Calculated properties

Crystal, Space group, System, Method, Remark, Result
ZrS2, P-3m1, "1T polytype, in tension along [0001], other stresses relaxed", r2SCAN+rVV10, -, minimum acoustic wave modulus ρv_min² (8.8% strain in tension) 1.3 GPa
ZrC, Fm-3m, "in shear on (110) along [1-10], other stresses relaxed", r2SCAN meta-GGA, -, lowest Christoffel eigenvalue ρv² over all propagation directions at 7% shear strain 145.4 GPa; lowest Christoffel eigenvalue ρv² over all propagation directions at 10.5% shear strain 126.7 GPa
Ni3Al, Pm-3m, "L12 structure, in shear on (111) along [11-2], other stresses relaxed", GGA-PBEsol, past the first instability in PBEsol, lowest Christoffel eigenvalue ρv² over all propagation directions at 14% shear strain 14.2 GPa